First-principles data

| Formula | Symmetry | System | Method | net magnetic moment μ [Bohr magnetons per atom] |
|---|---|---|---|---|
| CoPd2Zn | P4mm | -0.75% biaxial strain in the (001) plane | PBEsol | 0.4 |